When CsLiZnF$_6$ [P312, #149] (+1.5% shear strain between [11-20] and [1-100]) is calculated with r²SCAN+SOC, the density of states within about 0.2 eV of the Fermi energy is 1.106 states/eV per atom, the elastic strain energy is 0.089 meV/atom and the shearing stress (τ) is 0.128 GPa.
We ran DFT-HSE06 on 1T-molybdenum ditelluride [P$\bar{3}$m1, #164] (on the lattice of VTe2) and found that its density of states within about 0.2 eV of the Fermi energy is 0.331 states/eV per atom and its average Fermi velocity is 2.628 10⁵ m/s.